crystal, space group, system, theory, result
Pt₅Bi₄Te₂, P3̄m1, nonmagnetic calculation, r2SCAN+rVV10, formation enthalpy -0.3 eV per atom
Ta₅Os₄Ir₄Pt₃, P4̄2m, -, GGA-PBE, net magnetic moment μ 0.0 μ_B/atom